Compound; Symmetry; Functional; Energy of mixing ΔE_mix (reference states: TaMnIr2 and TaMnRh2, both in space group P4/mmm) [meV per atom]; Poisson's ratio νH in the Hill approximation; Longitudinal sound velocity vl (polycrystalline) [km/s]; Polycrystalline transverse sound velocity [km/s]; Debye temperature from elastic constants [K]
Ir3Mn2RhTa2; Fmmm; PBEsol; -2.770; 0.273; 5.310; 2.967; 407.4